DFT results

[r2SCAN+rVV10] rearranged bare-surface C54-TiSi₂(001) with 7.7 I atoms per nm² adsorbed, surface area of 1.57 nm² per cell (remark: a rebuilt layer, which a real surface needn't reach; from a provisional projection): mean ICOHP of the intact back bonds to Si, Ti before the modification (surface Si bonded to 1 I of the added atoms) = -2.75 eV, mean ICOHP of the intact back bonds to Si, Ti after the modification (surface Si bonded to 1 I of the added atoms) = -2.35 eV